First-principles data

| compound | symmetry | system | theory | result |
|---|---|---|---|---|
| Ag1 Cu1 Ga1 In1 Te4 | #82 | N_Te defect, in the growth that favours it most | r2SCAN+rVV10 with HSE06 band edges | formation energy (charge 0, Fermi level at VBM) 3.04 eV; formation energy (charge -1, Fermi level at VBM) 3.07 eV |
| Mg1 N5 O2 P3 Sr1 | #14 | S_N defect, site 4e at 0.01 0.7 0.8 | r2SCAN with HSE06 band edges | zero-phonon line (ZPL) for hole capture at q = -1 3.69 eV; Franck-Condon shift d_FC for capture of a hole by a center of charge -1 2.01 eV; average phonon energy for hole capture in charge state -1 59 meV; classical NMP hole-capture barrier (initial charge state -1) 0.35 eV; free-to-bound emission peak (radiative hole capture, initial q = -1) 1.68 eV; photoluminescence linewidth at 300 K for recombination of a valence-band hole with the defect in charge state -1 0.90 eV |
| O6 Sb1 Sr2 Y1 | #148 | (10-14) face, top layer O, then O and Sr2YSbO2 | r2SCAN | occupied surface-state energy relative to the VBM 0.63 eV; surface LUMO depth below the bulk conduction band minimum 1.18 eV; directionally averaged tensile surface stress 0.7 N/m |
| Sr11In7 | Fm-3m | (100) surface, ending in In over 4 In | r2SCAN | surface relaxation Δz of the outer In atoms (relative to the slab center, outward positive) -0.67 Å |
| Ge2 Rh2 Y1 | #139 | (103) face, top layer Rh, then Ge | r2SCAN | surface formation energy 1.3 J/m² |
| YRhB4 | Pbam | (041) surface, ending in 2 B over B | r2SCAN | surface relaxation Δz of the outer B atoms (relative to the slab center, outward positive) -0.16 Å |
| antimony triselenide | #12 | N_Se defect, site 4i at 0.12 0 0.96 | r2SCAN+rVV10 with HSE06 band edges | acceptor ionization energy (−1/0) 0.00 eV; (−1/0) level's depth below the conduction band minimum 0.83 eV |
| Cu2Hg0.25Mn0.75SiSe4 | Pmn21 | random alloy | r2SCAN | average sphere-integrated spin moment magnitude per Mn atom 4.27 Bohr magnetons |
| Au1 Ba1 In2 Pd1 | #129 | (101) face, top layer Au, then In | r2SCAN | directionally averaged tensile surface stress 0.3 N/m |
| As1 S3 Sb1 | #62 | (101) face, top layer S, then S | r2SCAN+rVV10 | surface formation energy 0.3 J/m² |
| Hf3 N2 O3 | #8 | Ce_Hf defect, site 2a at 0.06 0 0.69, in the growth that favours it most | r2SCAN with HSE06 band edges | formation energy (charge -3, Fermi level at VBM) 13.32 eV; formation energy (charge -4, Fermi level at VBM) 17.79 eV |
| B1 Ga7 N8 | #8 | Cr_Ga defect, site 4b at 0.34 0.24 0.17, in the growth that favours it most | r2SCAN with HSE06 band edges | defect formation enthalpy with the Fermi energy at midgap 1.12 eV |